Crystal	Space group	System	Functional	Result
monoclinic VW3MoC4N	Cm	+1.5% uniaxial strain parallel to [100]	DFT-r2SCAN	a 12.46 Å; cell length b 2.882 Å; lattice constant c 5.717 Å; D_calc 12.36 g/cm3; mean NN distance 2.162 Å; shortest bond length from Mo to its first coordination sphere 2.168 Å
rhombohedral Cd3InAlO6	R3m	same cell size and shape as Zn3InAlO6	DFT-PBEsol	mean NN distance 2.012 Å; avg. NN distance at the Cd site (4 neighbors) 2.050 Å